When SrGa2P2 (R-3m) is calculated with rev-vdW-DF2, the theoretical density is 4.26 g/cm3 and the energy above the convex hull of competing phases is 9 meV/atom.

When Gd<sub>2</sub>HgO<sub>4</sub> (#12) is calculated with DFT-r2SCAN, the theoretical density is 8.87 g/cm3, the energy above the convex hull of competing phases is -37 meV/atom and the atomisation energy per atom is 5.65 eV atom⁻¹.